Simulation summary

AlGeTe (R-3m) / HSE / calculated direct band gap 1.26 eV
rhombohedral titanium disulphide (TiS2) (R-3m) / rev-vdW-DF2 / net magnetization 0.00 μB per atom